Calculations on a recoil event initiated on the nitrogen sublattice of Si2N2O (sinoite structure, axes c < b < a, bonded to 3 Si, 200-atom cell at 0 K, kicked along [-0.17 1 -0.64], 54° from pointing at a bonded neighbour, on a line that passes 1.4 Å from the Si atom 1.0 Å ahead, one trajectory after a recoil of 17.2 eV) with r2SCAN molecular dynamics yield a number of displaced atoms remaining (interstitial, off-site or antisite) of 2, a number of replacement atoms (excluding antisites) of 0.00 and a final displacement of the primary knock-on atom of 1.4 Å.